DFT results

DFT (r2SCAN) run on BaCa₂O₃ (Immm) finished: harmonic average of the effective mass of holes over crystal directions = 0.966 m₀
DFT (r2SCAN) run on Tl2Ti2O7 (C2/m) finished: harmonic average of the effective mass of holes over crystal directions = 1.428 m₀, maximum zone-centre vibrational frequency of the computational cell = 849.5 1/cm
DFT (r2SCAN) run on NaAgCaPbCl₆ (R3) (remark: doubtful) finished: harmonic average of the effective mass of holes over crystal directions = 6.613 m₀
DFT (r2SCAN) run on LiFeI4 (I-4) finished: harmonic average of the effective mass of holes over crystal directions = 2.499 m₀, VRH shear modulus G = 3.91 GPa, Young's modulus (Voigt–Reuss–Hill average) = 9.81 GPa, maximum zone-centre vibrational frequency of the computational cell = 278.4 1/cm, maximum atom-resolved spin moment = 3.780 μ_B, Poisson's ratio (Voigt–Reuss–Hill average) = 0.256
SOGGA run on Cs₂K₂ZnBi₂ (R3̄m) finished: harmonic average of the effective mass of holes over crystal directions = 1.184 m₀, VRH shear modulus G = 5.49 GPa, Young's modulus (Voigt–Reuss–Hill average) = 14.07 GPa, c11 = 19.48 GPa, c12 = 7.48 GPa
r2SCAN+D3(BJ)-ATM run on W₃S₅Se (P3m1) finished: harmonic average of the effective mass of holes over crystal directions = 0.775 m₀
vdW-DF3-opt1 run on Sr₂CdI₆ (C2/m) finished: harmonic average of the effective mass of holes over crystal directions = 0.642 m₀
TASK run on CsRbLi₄Bi₂ (Pmm2) (remark: doubtful) finished: harmonic average of the effective mass of holes over crystal directions = 0.412 m₀